{"formula": "ZrTiAl", "sg": "P6₃/mmc", "xc": "r2SCAN+rVV10", "net moment [μB/atom]": 0.00}
{"formula": "SrSeO4", "sg": "P21/c", "xc": "r2SCAN+rVV10", "energy of formation [eV/atom]": -1.91, "experimental value": "formation enthalpy -1143 kJ/mol (298 K)"}